Calculated properties

Calculations on the aqueous cleavage of the Ge-O bond of Ge(OH)F2-OSiH3 (a cluster model of SiGe's oxide) by water (3 further explicit waters, in pure water, associative path) with ωB97M-V/SMD//B3LYP-D4 (remark: this method missed its lab check; no saddle was found, so a constrained structure stands in for it) yield an electronic energy of the first transition state relative to the separated reactants (Ge-O forms) of -32.0 kJ/mol. With ωB97M-V/SMD//B3LYP-D4, we obtain for the breaking of the Ge-H bond by aqueous NH2O⁻ in germanium modeled as the cluster GeH(GeH3)2-H (3 added explicit waters, c(etchant) = 1 mol/L, along the associative path) (remark: this method missed its lab check; no saddle was found, so a constrained structure stands in for it) an electronic energy of the first transition state relative to the separated reactants (Ge-O forms) of 20.6 kJ/mol. Calculations on the reaction of the SiGe model cluster GeH(OH)2-SiH3 with HF2⁻ and NH4⁺ in water that breaks the Ge–Si bond (associative mechanism, 3 additional explicit waters, preformed etchant complex at 1 mol/L) with ωB97M-V/SMD//B3LYP-D4 (remark: this method missed its lab check; no saddle was found, so a constrained structure stands in for it) yield an electronic energy of the first transition state relative to the separated reactants (Ge-F forms) of -3.6 kJ/mol. With ωB97M-V/SMD//B3LYP-D4, we obtain for Si–Ge bond cleavage in SiH2(GeH3)-GeH3 (a cluster model of SiGe) by HF in aqueous solution (with 1 more explicit water and 1 M etchant, adduct-forming associative path) (remark: this method missed its lab check; no saddle was found, so a constrained structure stands in for it) an electronic energy of the first transition state relative to the separated reactants (Si-F forms and H transfer) of 83.0 kJ/mol. Calculations on the reaction of aqueous OH⁻ and N(CH3)4⁺ with Si(SiH3)2F-H that breaks its Si-H bond (a cluster representing silicon) (associative mechanism, 3 additional explicit waters, preformed etchant complex at 1 mol/L) with ωB97M-V/SMD//B3LYP-D4 (remark: this method missed its lab check; no saddle was found, so a constrained structure stands in for it) yield an electronic energy of the first transition state relative to the separated reactants (Si-O forms and H transfer) of -27.1 kJ/mol. With ωB97M-V/SMD//B3LYP-D4, we obtain for the aqueous cleavage of the Si-Si bond of SiH(SiH3)F-SiH3 (a cluster model of silicon) by OH⁻ with N(CH3)4⁺ (3 further explicit waters, etchant at 1 mol/L, its parts already together, associative path) (remark: this method missed its lab check; no saddle was found, so a constrained structure stands in for it) an electronic energy of the first transition state relative to the separated reactants (Si-O forms and H transfer) of -29.2 kJ/mol. Calculations on HF2⁻ etching of the Sn–O bond in Sn(OH)3–OIn(OH)2(H2O) in aqueous solution, as a cluster model of an oxide of In, Ga, Zn or Sn such as IGZO or ITO (with 3 extra explicit water molecules and 1 M etchant, route where the new group first attaches to the metal) with ωB97M-V/SMD//B3LYP-D4 (remark: this method missed its lab check; includes the metal's uptake of water; the metal may hold too few waters; forms with a further bridge, which can be much lower, were left out) yield an electronic energy of the first transition state relative to the separated reactants (Sn-F forms) of -154.0 kJ/mol and an electronic energy of the second transition state relative to the separated reactants (Sn-F forms) of -171.9 kJ/mol.